Simulation summary

formula	symmetry	system	method	lowest zone-center optical phonon frequency (negative if imaginary) [cm⁻¹]
Au₃Cu₅	No. 65	at 12 GPa	HSE06	72.16